crystal  symmetry  method  remark  formation energy from the elements [eV per atom]
SnAlSe3  P-31m, No. 162  HSE06+D3(BJ)  doubtful: it includes the strain energy of another functional's geometry  -0.57
In3Se  R-3m, No. 166  OFR2  doubtful: it includes the strain energy of another functional's geometry  -0.25
GaBAsSb  P3m1, No. 156  HSE  doubtful: it includes the strain energy of another functional's geometry  0.16
GaMgNiRu  F-43m, No. 216  PET-OMat-S (machine-learned potential)  -  -0.24
PdWSi2  P4/mmm, No. 123  GGA-PBEsol  -  -0.22
Sr2N2Cl  C2/c, No. 15  SG4  doubtful: it includes the strain energy of another functional's geometry  -1.17
NiCa2P  Amm2, No. 38  HSE  doubtful: it includes the strain energy of another functional's geometry  -0.72
Ti4ZnCoN2  Amm2  SevenNet-l3i5 (machine-learned potential)  -  -1.04
InCdRhIr  F-43m, No. 216  rSCAN  -  -0.20
LiNa3Cs2As2  Pm, No. 6  LDA  -  -0.45
PbZrO3  R-3c  GGA-PBEsol  -  -2.57
PtGeSi  P-62m, No. 189  optB88-vdW  -  -0.07
Ga4AlP2Bi3  R3m, No. 160  optB86b-vdW  doubtful: it includes the strain energy of another functional's geometry  -0.05
YZn5  P6/mmm  vdW-DF-cx  doubtful: it includes the strain energy of another functional's geometry  -0.31
TiGe2O6  P-31m  r2SCAN+rVV10  -  -2.33
PdCa3As4  Immm, No. 71  r²SCAN  -  -1.03